Calculated properties

[r2SCAN] ordered In0.5Al0.5Sb (R3m): lowest zone-center optical phonon frequency (negative if imaginary) = 31.36 cm-1
[PET-OMat-S+D3(BJ) (machine-learned potential)] SrRuHgH6 (R3m): lowest zone-center optical phonon frequency (negative if imaginary) = 67.45 cm-1